Relaxed structures from a DFT study of SiH3SiH2SiH2 adsorbed on Si-terminated MnP-type RhSi(011) (axes b < a < c) precovered with 4.4 CH2CHCH2 per nm²

They can include metastable forms and reference structures, such as a clean host or a free molecule. Learned potentials proposed many of the starting structures, and made any amorphous part.

A slab (C21H42Rh48Si51), relaxed in rev-vdW-DF2 with the first 48 atoms held:
162
Lattice="13.2151 0 0 -5.5688 11.9845 0 0 0 27.5" pbc="T T F"
Si 12.645 1.027 6
Si 5.431 1.414 6
Si 7.949 4.023 6
Si 0.735 4.41 6
Si 3.253 7.019 6
Si 9.255 7.406 6
Si -1.443 10.016 6
Si 4.559 10.403 6
Rh 10.353 0.718 6.726
Rh 1.421 2.201 6.726
Rh 5.657 3.714 6.726
Rh 9.94 5.197 6.726
Rh 0.961 6.71 6.726
Rh 5.244 8.194 6.726
Rh -3.735 9.707 6.726
Rh 0.548 11.19 6.726
Rh 3.475 0.243 6.992
Rh 7.711 1.756 6.992
Rh -1.221 3.239 6.992
Rh 3.015 4.752 6.992
Rh 7.298 6.235 6.992
Rh -1.681 7.748 6.992
Rh 2.602 9.231 6.992
Rh 6.838 10.744 6.992
Si 3.701 2.543 7.718
Si 9.702 2.93 7.718
Si -0.995 5.539 7.718
Si 5.006 5.926 7.718
Si 7.524 8.535 7.718
Si 0.31 8.922 7.718
Si 2.828 11.531 7.718
Si -4.386 11.918 7.718
Si 0.161 2.173 8.795
Si 6.162 2.559 8.795
Si 8.68 5.169 8.795
Si 1.466 5.556 8.795
Si 3.984 8.165 8.795
Si -3.23 8.552 8.795
Si -0.712 11.161 8.795
Si 5.289 11.548 8.795
Rh 6.848 0.35 9.521
Rh 11.084 1.863 9.521
Rh 2.152 3.346 9.521
Rh 6.388 4.859 9.521
Rh -2.544 6.343 9.521
Rh 1.692 7.856 9.521
Rh 5.975 9.339 9.521
Rh -3.004 10.852 9.521
Rh 4.234 1.415 9.732
Rh 8.439 2.908 9.746
Rh -0.474 4.376 9.743
Rh 8.047 7.385 9.719
Rh -0.955 8.927 9.702
Rh 3.758 5.945 9.751
Rh 3.378 10.404 9.758
Rh 7.579 11.944 9.769
Si -0.278 6.714 10.447
Si 9.152 0.705 10.489
Si 1.954 1.081 10.488
Si 4.434 3.717 10.508
Si 10.469 4.064 10.487
Si 5.748 7.091 10.529
Si 8.229 9.719 10.461
Si 1.066 10.051 10.454
Si 5.55 0.411 11.611
Si 0.974 3.403 11.626
Si 6.946 3.791 11.623
Si 11.597 0.766 11.67
Si 9.458 6.398 11.668
Si 2.25 6.772 11.699
Si 4.765 9.341 11.707
Si -2.456 9.817 11.696
Rh -1.685 7.58 12.145
Rh 3.266 0.187 12.222
Rh 3.017 4.543 12.22
Rh 7.125 6.123 12.194
Rh 2.405 9.103 12.198
Rh 6.824 10.504 12.231
Rh 7.635 1.549 12.274
Rh -1.333 3.117 12.382
Rh 9.198 4.104 12.413
Rh 0.275 5.577 12.393
Rh 8.832 8.576 12.369
Rh -0.21 10.104 12.438
Rh 0.599 1.121 12.49
Rh 5.006 2.585 12.62
Rh 4.49 7.11 12.601
Rh 4.089 11.524 12.561
Si 1.773 11.23 13.001
Si 2.699 2.331 13.238
Si -2.063 5.382 13.238
Si 9.881 1.961 13.267
Si 5.289 4.926 13.313
Si 0.474 7.878 13.285
Si 6.645 8.214 13.34
Si -4.154 10.882 13.29
H 4.926 2.168 14.297
Si 6.637 2.026 14.367
C -0.476 3.148 14.423
C 0.483 2.055 14.537
H 0.004 4.127 14.583
H 2.792 5.664 14.646
C 5.071 10.919 14.585
H 6.127 11.212 14.584
H 3.042 8.114 14.744
H 4.856 9.862 14.722
C 3.918 7.475 14.827
C 3.778 6.099 14.852
C 4.098 11.851 14.909
H 0.075 1.119 14.952
C 1.887 2.417 14.965
H -1.374 3.057 15.041
H 7.127 3.281 15.041
H -1.807 9.87 15.041
C 9.955 1.321 15.086
H 8.682 5.069 15.149
C -2.429 5.708 15.106
H -2.656 6.792 15.095
H 8.269 8.278 15.083
C 4.875 5.14 15.175
C 0.508 7.717 15.22
C 7.195 8.03 15.215
C -3.793 10.803 15.191
H 4.772 7.915 15.337
H 3.139 11.469 15.271
H 7.162 6.942 15.397
H -0.563 7.534 15.412
H -3.44 11.821 15.422
H 1.952 3.399 15.46
H 1.046 6.799 15.513
H 10.938 1.47 15.559
H 2.337 1.664 15.628
H 4.507 4.212 15.63
C -2.739 9.838 15.621
H 9.208 1.833 15.709
C 9.634 4.971 15.691
H -1.519 5.574 15.715
H 5.677 5.579 15.781
H 0.445 9.836 15.782
H -4.723 10.645 15.76
H -0.555 11.724 15.945
C 0.951 8.894 16.015
Si 6.101 0.717 16.256
C 6.671 8.768 16.397
H 6.689 9.861 16.352
C -2.843 8.99 16.651
C 9.669 4.239 16.811
H -2.013 8.344 16.943
H 1.679 11.959 16.876
C 1.88 8.886 16.978
H 8.776 3.743 17.196
H 2.411 7.972 17.257
H -3.753 8.925 17.254
H 10.591 4.121 17.39
H 3.974 2.769 17.482
C 6.202 8.199 17.515
H 2.137 9.794 17.527
H 6.162 7.113 17.634
Si 5.291 2.194 17.896
H 6.245 3.329 18.102
H 5.841 8.802 18.35
H 5.101 1.492 19.202

A slab (C21H42Rh48Si51), relaxed in rev-vdW-DF2 with the first 48 atoms held:
162
Lattice="13.2151 0 0 -5.5688 11.9845 0 0 0 27.5" pbc="T T F"
Si 12.645 1.027 6
Si 5.431 1.414 6
Si 7.949 4.023 6
Si 0.735 4.41 6
Si 3.253 7.019 6
Si 9.255 7.406 6
Si -1.443 10.016 6
Si 4.559 10.403 6
Rh 10.353 0.718 6.726
Rh 1.421 2.201 6.726
Rh 5.657 3.714 6.726
Rh 9.94 5.197 6.726
Rh 0.961 6.71 6.726
Rh 5.244 8.194 6.726
Rh -3.735 9.707 6.726
Rh 0.548 11.19 6.726
Rh 3.475 0.243 6.992
Rh 7.711 1.756 6.992
Rh -1.221 3.239 6.992
Rh 3.015 4.752 6.992
Rh 7.298 6.235 6.992
Rh -1.681 7.748 6.992
Rh 2.602 9.231 6.992
Rh 6.838 10.744 6.992
Si 3.701 2.543 7.718
Si 9.702 2.93 7.718
Si -0.995 5.539 7.718
Si 5.006 5.926 7.718
Si 7.524 8.535 7.718
Si 0.31 8.922 7.718
Si 2.828 11.531 7.718
Si -4.386 11.918 7.718
Si 0.161 2.173 8.795
Si 6.162 2.559 8.795
Si 8.68 5.169 8.795
Si 1.466 5.556 8.795
Si 3.984 8.165 8.795
Si -3.23 8.552 8.795
Si -0.712 11.161 8.795
Si 5.289 11.548 8.795
Rh 6.848 0.35 9.521
Rh 11.084 1.863 9.521
Rh 2.152 3.346 9.521
Rh 6.388 4.859 9.521
Rh -2.544 6.343 9.521
Rh 1.692 7.856 9.521
Rh 5.975 9.339 9.521
Rh -3.004 10.852 9.521
Rh 4.216 1.385 9.748
Rh 8.435 2.931 9.703
Rh -0.446 4.413 9.745
Rh 3.746 5.94 9.728
Rh 8.059 7.407 9.736
Rh -0.929 8.944 9.764
Rh 7.562 11.916 9.754
Rh 3.361 10.399 9.854
Si 8.234 9.722 10.44
Si 9.121 0.753 10.495
Si 1.937 1.089 10.498
Si 4.387 3.734 10.473
Si 10.497 4.054 10.466
Si -0.263 6.697 10.534
Si 5.731 7.078 10.491
Si 1.08 10.058 10.514
Si 5.656 0.409 11.622
Si 9.428 6.34 11.634
Si 4.732 9.322 11.568
Si 11.636 0.846 11.69
Si 0.955 3.434 11.707
Si 6.911 3.754 11.673
Si 2.179 6.772 11.673
Si -2.495 9.76 11.658
Rh 7.09 6.107 12.126
Rh 7.707 1.56 12.217
Rh -1.396 3.164 12.247
Rh 3.018 4.583 12.235
Rh -1.752 7.534 12.18
Rh 9.161 4.074 12.345
Rh 6.731 10.525 12.256
Rh 3.359 0.088 12.369
Rh 0.691 1.123 12.443
Rh 4.959 2.562 12.382
Rh 8.77 8.505 12.382
Rh 2.444 9.106 12.509
Rh -0.266 10.093 12.467
Rh 0.234 5.555 12.635
Rh 4.102 11.562 12.575
Rh 4.499 7.08 12.703
Si -4.249 10.904 13.229
Si 9.919 1.992 13.306
Si 2.666 2.356 13.28
Si 5.288 4.84 13.329
Si -2.147 5.349 13.321
Si 0.348 7.931 13.299
Si 6.609 8.166 13.338
Si 1.787 11.4 13.261
H 3.954 6.662 14.24
H 2.399 9.022 14.166
Si 5.464 10.446 14.244
H 4.132 11.56 14.275
C 4.224 0.037 14.406
Si 4.035 8.556 14.46
C -0.414 10.914 14.547
H 4.734 0.997 14.551
H 9.215 6.083 14.626
C 8.825 8.749 14.635
H 2.062 5.803 14.672
H -3.523 8.086 14.7
H 0.523 3.844 14.792
C 0.985 5.96 14.8
C 0.14 4.855 14.87
C 10.076 5.517 15.021
H -0.843 9.988 14.961
C -4.101 10.169 14.998
C 0.984 11.273 14.991
H -2.253 11.956 15.01
C 5.839 4.368 15.132
H 6.94 4.452 15.131
C 0.533 7.356 15.119
C 7.506 8.164 15.061
C 10.355 1.952 15.198
C 2.582 2.569 15.211
H 5.609 3.288 15.193
H 11.156 1.206 15.334
H 2.418 3.652 15.347
H 9.686 4.513 15.252
H 7.588 7.104 15.346
H 10.81 2.936 15.393
H -0.802 4.952 15.407
H -3.095 10.293 15.424
H 0.512 1.86 15.54
H 6.036 10.947 15.542
H 6.599 0.218 15.577
H 3.578 2.367 15.638
H -0.45 7.353 15.609
H 1.462 10.466 15.564
H 1.241 7.918 15.742
H -4.837 10.615 15.68
C 1.538 1.78 15.926
H 7.035 8.717 15.889
C 9.212 1.698 16.115
H 8.376 2.409 16.056
H -2.412 7.226 16.217
C 5.25 5.079 16.296
C -2.637 6.153 16.268
H 4.156 5.061 16.38
Si 3.619 8.38 16.785
C 9.123 0.671 16.97
C 1.759 0.987 16.981
H 4.362 11.927 17.071
H 7.053 5.715 17.226
H 2.691 9.493 17.169
C 5.959 5.693 17.252
H 3.026 7.096 17.267
H 2.759 0.869 17.408
C -2.467 5.527 17.44
H 0.948 0.436 17.461
H 4.918 8.63 17.48
H 8.247 0.53 17.606
H 10.529 4.461 17.557
H 5.477 6.176 18.102
H -2.101 6.056 18.321

A slab (C21H42Rh48Si51), relaxed in rev-vdW-DF2 with the first 48 atoms held:
162
Lattice="13.2151 0 0 -5.5688 11.9845 0 0 0 27.5" pbc="T T F"
Si 12.645 1.027 6
Si 5.431 1.414 6
Si 7.949 4.023 6
Si 0.735 4.41 6
Si 3.253 7.019 6
Si 9.255 7.406 6
Si -1.443 10.016 6
Si 4.559 10.403 6
Rh 10.353 0.718 6.726
Rh 1.421 2.201 6.726
Rh 5.657 3.714 6.726
Rh 9.94 5.197 6.726
Rh 0.961 6.71 6.726
Rh 5.244 8.194 6.726
Rh -3.735 9.707 6.726
Rh 0.548 11.19 6.726
Rh 3.475 0.243 6.992
Rh 7.711 1.756 6.992
Rh -1.221 3.239 6.992
Rh 3.015 4.752 6.992
Rh 7.298 6.235 6.992
Rh -1.681 7.748 6.992
Rh 2.602 9.231 6.992
Rh 6.838 10.744 6.992
Si 3.701 2.543 7.718
Si 9.702 2.93 7.718
Si -0.995 5.539 7.718
Si 5.006 5.926 7.718
Si 7.524 8.535 7.718
Si 0.31 8.922 7.718
Si 2.828 11.531 7.718
Si -4.386 11.918 7.718
Si 0.161 2.173 8.795
Si 6.162 2.559 8.795
Si 8.68 5.169 8.795
Si 1.466 5.556 8.795
Si 3.984 8.165 8.795
Si -3.23 8.552 8.795
Si -0.712 11.161 8.795
Si 5.289 11.548 8.795
Rh 6.848 0.35 9.521
Rh 11.084 1.863 9.521
Rh 2.152 3.346 9.521
Rh 6.388 4.859 9.521
Rh -2.544 6.343 9.521
Rh 1.692 7.856 9.521
Rh 5.975 9.339 9.521
Rh -3.004 10.852 9.521
Rh 4.236 1.412 9.729
Rh 8.44 2.914 9.748
Rh -0.458 4.386 9.716
Rh 3.757 5.943 9.743
Rh 8.053 7.386 9.72
Rh -0.954 8.928 9.711
Rh 7.558 11.92 9.719
Rh 3.383 10.407 9.755
Si 9.161 0.711 10.495
Si 1.945 1.075 10.474
Si 4.429 3.712 10.514
Si 10.477 4.068 10.481
Si -0.275 6.709 10.458
Si 5.749 7.091 10.529
Si 8.229 9.721 10.459
Si 1.072 10.053 10.452
Si 5.569 0.431 11.621
Si 6.938 3.799 11.633
Si 11.627 0.807 11.69
Si 0.965 3.403 11.712
Si 9.483 6.402 11.7
Si 2.266 6.778 11.704
Si 4.786 9.355 11.707
Si -2.436 9.829 11.702
Rh 3.291 0.19 12.219
Rh -1.386 3.182 12.231
Rh 3.028 4.554 12.214
Rh 7.132 6.141 12.198
Rh -1.671 7.584 12.163
Rh 2.425 9.117 12.193
Rh 6.845 10.535 12.231
Rh 7.654 1.562 12.285
Rh 0.664 1.119 12.405
Rh 9.185 4.13 12.413
Rh 0.295 5.589 12.405
Rh 8.849 8.591 12.364
Rh -0.187 10.116 12.437
Rh 4.995 2.586 12.632
Rh 4.504 7.13 12.604
Rh 4.117 11.541 12.561
Si 1.8 11.246 13.003
Si 9.931 2.002 13.247
Si 2.644 2.339 13.319
Si 5.289 4.934 13.308
Si -2.001 5.337 13.272
Si 0.494 7.892 13.29
Si 6.658 8.241 13.323
Si -4.147 10.914 13.274
H 4.958 2.162 14.307
Si 6.663 2.069 14.375
C 5.138 10.949 14.59
H 6.205 11.199 14.569
H 2.854 5.665 14.7
H 4.877 9.904 14.735
C 3.948 7.498 14.836
H 3.06 8.119 14.754
C 3.835 6.121 14.886
C 4.213 11.924 14.919
H 7.161 3.345 15.003
H 8.293 8.344 15.049
H -1.776 9.99 15.041
C 10.105 1.386 15.069
C 2.332 2.532 15.219
C 4.96 5.189 15.182
C -2.219 5.668 15.155
C 0.55 7.774 15.225
C 7.223 8.079 15.191
C -3.787 10.877 15.174
H -2.434 6.744 15.268
H 4.801 7.963 15.325
H 3.236 11.588 15.277
H 0.366 1.54 15.362
H 11.135 1.552 15.422
H 7.214 6.989 15.356
H -0.519 7.601 15.435
H -3.468 11.911 15.384
H 1.084 6.857 15.528
C 0.91 2.452 15.645
H 2.781 3.475 15.564
H -1.207 5.479 15.559
C -2.71 9.946 15.62
H 2.924 1.713 15.671
H 4.648 4.273 15.697
H 5.795 5.66 15.713
H 0.509 9.905 15.747
H -4.714 10.707 15.744
H 9.405 1.889 15.752
H 10.087 3.769 15.775
C 9.988 4.852 15.877
C 1.005 8.961 15.996
H -0.48 11.807 16.066
Si 6.207 0.787 16.307
C 0.262 3.401 16.33
C 6.705 8.795 16.389
H 6.745 9.889 16.373
H -0.782 3.288 16.625
H 0.765 4.322 16.639
C 9.005 5.338 16.644
C -2.795 9.112 16.663
H 8.886 6.412 16.803
H 7.376 0.021 16.853
H -1.95 8.491 16.968
C 1.929 8.957 16.965
H 8.3 4.677 17.153
H 2.447 8.041 17.259
H -3.703 9.042 17.269
C 6.223 8.209 17.493
H 2.194 9.869 17.502
H 6.155 7.121 17.585
H 4.259 2.929 17.71
Si 5.559 2.261 18.023
H 6.595 3.325 18.204
H 5.873 8.799 18.341
H 5.411 1.523 19.314

A slab (C21H35Rh48Si48), relaxed in rev-vdW-DF2 with the first 48 atoms held:
152
Lattice="13.2151 0 0 -5.5688 11.9845 0 0 0 27.5" pbc="T T F"
Si 12.645 1.027 6
Si 5.431 1.414 6
Si 7.949 4.023 6
Si 0.735 4.41 6
Si 3.253 7.019 6
Si 9.255 7.406 6
Si -1.443 10.016 6
Si 4.559 10.403 6
Rh 10.353 0.718 6.726
Rh 1.421 2.201 6.726
Rh 5.657 3.714 6.726
Rh 9.94 5.197 6.726
Rh 0.961 6.71 6.726
Rh 5.244 8.194 6.726
Rh -3.735 9.707 6.726
Rh 0.548 11.19 6.726
Rh 3.475 0.243 6.992
Rh 7.711 1.756 6.992
Rh -1.221 3.239 6.992
Rh 3.015 4.752 6.992
Rh 7.298 6.235 6.992
Rh -1.681 7.748 6.992
Rh 2.602 9.231 6.992
Rh 6.838 10.744 6.992
Si 3.701 2.543 7.718
Si 9.702 2.93 7.718
Si -0.995 5.539 7.718
Si 5.006 5.926 7.718
Si 7.524 8.535 7.718
Si 0.31 8.922 7.718
Si 2.828 11.531 7.718
Si -4.386 11.918 7.718
Si 0.161 2.173 8.795
Si 6.162 2.559 8.795
Si 8.68 5.169 8.795
Si 1.466 5.556 8.795
Si 3.984 8.165 8.795
Si -3.23 8.552 8.795
Si -0.712 11.161 8.795
Si 5.289 11.548 8.795
Rh 6.848 0.35 9.521
Rh 11.084 1.863 9.521
Rh 2.152 3.346 9.521
Rh 6.388 4.859 9.521
Rh -2.544 6.343 9.521
Rh 1.692 7.856 9.521
Rh 5.975 9.339 9.521
Rh -3.004 10.852 9.521
Rh 4.221 1.384 9.748
Rh 8.432 2.933 9.716
Rh 3.737 5.928 9.703
Rh 8.069 7.403 9.738
Rh 3.368 10.389 9.71
Rh 7.567 11.937 9.703
Rh -0.443 4.411 9.753
Rh -0.939 8.943 9.757
Si 8.225 9.726 10.448
Si 9.117 0.729 10.48
Si 1.94 1.082 10.505
Si 4.411 3.725 10.459
Si 10.493 4.051 10.481
Si -0.264 6.703 10.535
Si 5.751 7.076 10.471
Si 1.09 10.07 10.465
Si 5.67 0.402 11.645
Si 11.64 0.846 11.73
Si 0.945 3.431 11.72
Si 6.926 3.783 11.719
Si 9.459 6.362 11.678
Si 2.21 6.782 11.68
Si 4.749 9.392 11.72
Si -2.505 9.751 11.68
Rh 6.802 10.568 12.133
Rh 7.699 1.56 12.217
Rh 3.026 4.569 12.184
Rh 7.11 6.133 12.16
Rh -1.707 7.547 12.209
Rh 2.415 9.157 12.183
Rh -1.396 3.17 12.263
Rh 3.361 0.091 12.374
Rh 0.704 1.14 12.449
Rh 4.974 2.574 12.384
Rh 9.185 4.084 12.379
Rh 4.487 7.105 12.435
Rh 8.754 8.517 12.422
Rh -0.272 10.101 12.449
Rh 4.127 11.587 12.42
Rh 0.266 5.563 12.621
Si 6.469 8.294 13.21
Si -4.274 10.901 13.222
Si 1.877 11.294 13.219
Si 9.9 1.921 13.301
Si 2.686 2.349 13.282
Si 5.224 4.912 13.292
Si -2.091 5.35 13.335
Si 0.523 7.972 13.254
C -1.276 11.971 14.411
H 2.271 5.716 14.493
C -0.341 10.865 14.531
H 4.794 0.952 14.555
C 1.237 5.988 14.735
C 8.513 8.839 14.712
H 0.582 3.932 14.83
H 9.302 5.833 14.826
H 9.204 7.998 14.809
C 0.298 4.977 14.894
H -0.775 9.932 14.926
C 0.991 7.432 15.044
C 7.084 8.531 15.014
C -4.159 10.179 15.016
C 1.071 11.178 14.956
H -2.185 11.888 15.014
C 10.358 5.633 15.105
C 10.12 1.844 15.222
C 2.631 2.554 15.209
C 5.63 4.652 15.176
H 2.477 3.636 15.35
H 5.526 3.563 15.339
H 6.698 4.896 15.313
H -3.103 10.14 15.326
H 11.005 2.474 15.43
H -2.137 7.694 15.416
H 1.898 7.944 15.393
H 10.365 0.811 15.523
H -0.603 5.185 15.464
H 6.964 7.578 15.549
H 6.556 9.338 15.544
H 1.538 10.337 15.491
H 6.731 0.111 15.555
H 0.559 1.868 15.567
H 3.631 2.343 15.621
H 8.557 3.344 15.64
H 10.351 4.692 15.677
H -4.745 10.761 15.74
H 0.17 7.569 15.761
C 1.588 1.783 15.944
C 8.915 2.352 15.939
C -2.332 6.75 15.943
H 3.697 5.28 16.041
C 4.781 5.413 16.134
C 8.232 1.694 16.883
C 1.815 1.011 17.012
C 5.227 6.229 17.096
H 8.539 0.701 17.223
H 6.296 6.383 17.268
C -2.065 6.676 17.253
H 2.82 0.89 17.427
H 7.35 2.131 17.355
H 1.006 0.48 17.517
H -2.221 5.752 17.816
H 4.54 6.753 17.761
H -1.68 7.534 17.806
